Calculated properties

At the BEEF-vdW on rescaled rev-vdW-DF2 geometries level, interstitial S in the subsurface of Si-terminated tetragonal WSi$_{2}$(112) (S: 1.2 at./nm², strongest-binding site 2.15–4.3 Å deep) (remark: the same calculation in rev-vdW-DF2 missed its lab check on pure metals; metastable, as a structure with a displaced host atom lies over 1 eV lower) shows a reaction energy for H$_{2}$S(g) → S(absorbed) + H$_{2}$(g) (negative if exothermic) of 5.77 eV and an energy with respect to surface-adsorbed S of 7.02 eV.